With r2SCAN+rVV10, we obtain for H2 adsorbed on a full inhibitor layer of butanoic acid (bound by nPrCOOH + OH* → C4H7O2* + H2O; 3.4 per nm²) on amorphous SiO₂ surface with an OH density of 4.1 nm⁻² (cell footprint 1.45 nm²) (remark: one patch of a glass that a learned potential made; the slab has a lower form) a minimum interatomic distance between H of the adsorbed molecule and O of the substrate surface of 2.61 angstrom and a Bader net charge of the adsorbate of 0.00 e.